Simulation summary

| Formula | System | Method | Remark | Result |
|---|---|---|---|---|
| gaseous IrF3(OH) | name: trifluoro(hydroxo)iridium | r2SCAN-D4//ωB97X-D3(BJ) | not checked against measurements; includes a large, rough spin-orbit shift | vertical IP 11.01 eV |
| gaseous InBr3(NHMe2) | name: tribromo(dimethylamine)indium | B2GP-PLYP-D3(BJ)//ωB97X-D3(BJ) | not checked against measurements | vertical IP 10.08 eV; adiabatic ionization energy (cation is a weakly bound complex of fragments) 9.12 eV; electron affinity (vertical) 0.26 eV; EA_adiab 1.48 eV; first VDE of the corresponding monoanion 2.56 eV |
| gaseous Si(OEt)3 | name: triethoxosilicon | r2SCAN-D4//ωB97X-D3(BJ) | not checked against measurements | vertical IP 7.37 eV; IE_ad 5.91 eV; electron affinity (vertical) 0.36 eV; EA_adiab 1.27 eV; first VDE of the corresponding monoanion 2.14 eV |
| gaseous AlH2(NEt2) | name: (diethylamido)dihydridoaluminium | CCSD(T)//ωB97X-D3(BJ) | - | vertical IP 8.46 eV |
| gaseous RhCl2(OH) | name: dichloro(hydroxo)rhodium | B2GP-PLYP-D3(BJ)//ωB97X-D3(BJ) | not checked against measurements; a ground state's spin is unsure; spin-contaminated | vertical IP 9.74 eV; electron affinity (vertical) 2.32 eV |
| gaseous Sn(NEtMe) | name: (ethylmethylamido)tin | CCSD(T)//ωB97X-D3(BJ) | not checked against measurements | vertical IP 6.28 eV; IE_ad 6.12 eV; electron affinity (vertical) 0.49 eV; EA_adiab 0.68 eV; first VDE of the corresponding monoanion 0.94 eV |
| gaseous Sn(SiCl3)Cl3 | name: trichloro(trichlorosilyl)tin | PBE0-D3(BJ)//ωB97X-D3(BJ) | not checked against measurements | vertical IP 10.32 eV; IE_ad 9.71 eV; electron affinity (vertical) 0.99 eV; EA_adiab 2.38 eV; first VDE of the corresponding monoanion 3.60 eV |
| gaseous WBr5 | name: tungsten pentabromide | r2SCAN-D4//ωB97X-D3(BJ) | not checked against measurements | vertical IP 8.02 eV; IE_ad 8.01 eV; electron affinity (vertical) 2.97 eV; EA_adiab 3.24 eV; first VDE of the corresponding monoanion 3.28 eV |
| gaseous CFI | name: fluoroiodomethylene | r2SCAN-D4//ωB97X-D3(BJ) | this method's mean absolute error is over its lab check's limit | vertical IP 9.62 eV |
| gaseous MoO2Cl2(OH2) | name: aquadichlorodioxomolybdenum | PBE0-D3(BJ)//ωB97X-D3(BJ) | not checked against measurements | vertical IP 11.24 eV; IE_ad 10.29 eV; electron affinity (vertical) 1.28 eV; AEA (anion consists of loosely bound fragments) 2.71 eV; vertical electron detachment energy of the weakly bound anionic fragment complex 3.48 eV |
| gaseous SeO2(OH) | name: hydroxodioxoselenium | r2SCAN-D4//ωB97X-D3(BJ) | not checked against measurements | vertical IP 11.09 eV; IE_ad 10.38 eV; electron affinity (vertical) 3.09 eV; EA_adiab 3.64 eV; first VDE of the corresponding monoanion 3.85 eV |
| gaseous TaO(OH)3 | name: trihydroxooxotantalum | CCSD(T)//ωB97X-D3(BJ) | not checked against measurements | vertical IP 11.83 eV; IE_ad 10.30 eV |
| gaseous BEtCl | name: chloro(ethyl)boron | B2GP-PLYP-D3(BJ)//ωB97X-D3(BJ) | not checked against measurements | vertical IP 7.86 eV; electron affinity (vertical) 0.01 eV; EA_adiab 0.58 eV; first VDE of the corresponding monoanion 1.08 eV |
| gaseous B(O)Me | name: methyloxoboron | ωB97M-V//ωB97X-D3(BJ) | not checked against measurements | vertical IP 12.50 eV; IE_ad 11.99 eV |
| gaseous HfCl4 | name: hafnium tetrachloride | CCSD(T)//ωB97X-D3(BJ) | not checked against measurements | vertical IP 12.06 eV; IE_ad 11.51 eV; electron affinity (vertical) 0.39 eV; EA_adiab 1.14 eV; first VDE of the corresponding monoanion 2.25 eV |
| gaseous AlHBr2 | name: dibromohydridoaluminium | ωB97M-V//ωB97X-D3(BJ) | - | vertical IP 10.87 eV; IE_ad 10.30 eV |
| gaseous FSO3H | name: fluorosulfonic acid | ωB97M-V//ωB97X-D3(BJ) | - | vertical IP 12.87 eV; IE_ad 12.08 eV |
| gaseous InMe2(NH3) | name: amminedimethylindium | PBE0-D3(BJ)//ωB97X-D3(BJ) | not checked against measurements | vertical IP 6.00 eV; IE_ad 5.02 eV; electron affinity (vertical) 0.33 eV; AEA (anion consists of loosely bound fragments) 0.86 eV; vertical electron detachment energy of the weakly bound anionic fragment complex 1.59 eV |
| gaseous Te(OH)(OMe) | name: hydroxo(methoxo)tellurium | r2SCAN-D4//ωB97X-D3(BJ) | not checked against measurements | vertical IP 8.24 eV; IE_ad 7.95 eV; EA_adiab 1.25 eV; first VDE of the corresponding monoanion 2.51 eV |
| gaseous SiH2F2 | name: difluorosilane | PBE0-D3(BJ)//ωB97X-D3(BJ) | - | vertical IP 12.64 eV; IE_ad 11.87 eV |
| gaseous Rh(SiH3)(CO)3 | name: tricarbonyl(silyl)rhodium | r2SCAN-D4//ωB97X-D3(BJ) | not checked against measurements | vertical IP 8.70 eV; IE_ad 8.28 eV; electron affinity (vertical) 1.42 eV; EA_adiab 1.94 eV; first VDE of the corresponding monoanion 2.54 eV |
| gaseous ReO2(NH2) | name: amidodioxorhenium | PBE0-D3(BJ)//ωB97X-D3(BJ) | not checked against measurements | vertical IP 9.00 eV; IE_ad 8.88 eV; electron affinity (vertical) 0.83 eV; EA_adiab 1.54 eV; first VDE of the corresponding monoanion 2.26 eV |
| gaseous SnFCl3 | name: trichlorofluorotin | PBE0-D3(BJ)//ωB97X-D3(BJ) | not checked against measurements | vertical IP 11.89 eV; IE_ad 11.38 eV; electron affinity (vertical) 1.37 eV; EA_adiab 2.56 eV; first VDE of the corresponding monoanion 3.63 eV |
| gaseous TiO(OH) | name: hydroxooxotitanium | B2GP-PLYP-D3(BJ)//ωB97X-D3(BJ) | not checked against measurements | vertical IP 7.38 eV; IE_ad 6.86 eV; electron affinity (vertical) 0.96 eV |
| gaseous InCpMe | name: (cyclopentadienyl)(methyl)indium | CCSD(T)//ωB97X-D3(BJ) | not checked against measurements | vertical IP 6.52 eV; IE_ad 5.84 eV; electron affinity (vertical) 1.11 eV; adiabatic electron affinity (rearranged anion) 1.85 eV; vertical electron detachment energy of the rearranged anion 2.51 eV |
| gaseous GeHCl | name: chlorogermylene | PBE0-D3(BJ)//ωB97X-D3(BJ) | - | vertical IP 9.53 eV |
| gaseous RuH2(PF3)2 | name: dihydridobis(trifluorophosphine)ruthenium | ωB97M-V//ωB97X-D3(BJ) | not checked against measurements | vertical IP 8.98 eV; adiabatic IE with rearrangement upon ionization 8.17 eV; electron affinity (vertical) 0.97 eV; EA_adiab 1.99 eV |
| gaseous AgCl(CO) | name: carbonylchlorosilver | ωB97M-V//ωB97X-D3(BJ) | not checked against measurements | vertical IP 9.93 eV; IE_ad 9.77 eV; electron affinity (vertical) 0.48 eV; EA_adiab 0.86 eV; first VDE of the corresponding monoanion 1.43 eV |
| gaseous InClI2 | name: chlorodiiodoindium | CCSD(T)//ωB97X-D3(BJ) | not checked against measurements | vertical IP 9.85 eV; IE_ad 9.57 eV; EA_adiab 2.40 eV |
| gaseous Al(OiPr) | name: isopropoxoaluminium | B2GP-PLYP-D3(BJ)//ωB97X-D3(BJ) | not checked against measurements | vertical IP 8.60 eV; IE_ad 8.45 eV |
| gaseous InCl2(NC4H8) | name: dichloro(pyrrolidino)indium | ωB97M-V//ωB97X-D3(BJ) | not checked against measurements | vertical IP 8.48 eV; electron affinity (vertical) 0.40 eV; EA_adiab 1.83 eV; first VDE of the corresponding monoanion 2.73 eV |
| gaseous TiCl(OH) | name: chloro(hydroxo)titanium | ωB97M-V//ωB97X-D3(BJ) | not checked against measurements | vertical IP 7.67 eV; IE_ad 7.42 eV; electron affinity (vertical) 0.86 eV; EA_adiab 0.92 eV; first VDE of the corresponding monoanion 0.92 eV |